With r²SCAN, we obtain for TiTaRuAl3 (Amm2) a ρ of 7.418 g/cm³, a mean NN distance of 2.708 Å, a lattice parameter a of 4.040 Å, a unit cell dimension b of 3.902 Å, a cell length c of 11.67 Å and an average Ru-site bond length (12 nearest neighbors) of 2.764 Å.
With r²SCAN, we obtain for SrTlB2O6 (R-3) a ρ of 5.217 g/cm³, a mean NN distance of 1.570 Å, a lattice parameter a of 5.065 Å, a cell length c of 17.61 Å and an average Tl-site bond length (6 nearest neighbors) of 2.244 Å.
Calculations on CuAgIn (Cc) with r²SCAN yield a ρ of 9.211 g/cm³, a mean NN distance of 2.659 Å, a lattice parameter a of 8.757 Å, a unit cell dimension b of 5.628 Å, a cell length c of 5.135 Å and a lattice parameter β (conventional cell) of 125.4 deg.
Calculations on Zn6Te5Se (Cm) with HSE06 yield a ρ of 5.480 g/cm³, a mean NN distance of 2.596 Å, a lattice parameter a of 21.23 Å, a unit cell dimension b of 4.293 Å, a cell length c of 7.424 Å and a lattice parameter β (conventional cell) of 96.65 deg.
With r²SCAN, we obtain for V3CrB8 (P6/mmm) a ρ of 5.190 g/cm³, a mean NN distance of 1.908 Å, a lattice parameter a of 5.953 Å, a cell length c of 3.037 Å, an average bond length from V to its 12 closest atoms of 2.294 Å and an average bond length from Cr to its 12 closest atoms of 2.290 Å.
Calculations on Sr2CuN2 (I4/mmm) with r²SCAN yield a ρ of 4.867 g/cm³, a mean NN distance of 2.113 Å, a lattice parameter a of 3.800 Å, a cell length c of 12.61 Å and an average Sr-site bond length (5 nearest neighbors) of 2.672 Å.
Calculations on strontium chloride (P4_2/mnm) with HSE06 yield a ρ of 2.590 g/cm³, a mean NN distance of 2.906 Å, a lattice parameter a of 6.728 Å, a cell length c of 4.490 Å and an average Sr-site bond length (6 nearest neighbors) of 2.909 Å. Experiment gives SrCl2 (cubic, Fm-3m) a density of 3.052 g/cm³ (298 K).
Calculations on SnAg4In3 (P-6m2) with r²SCAN yield a ρ of 8.642 g/cm³, a mean NN distance of 2.940 Å, a lattice parameter a of 3.216 Å, a cell length c of 19.19 Å and an average Sn-site bond length (12 nearest neighbors) of 3.114 Å.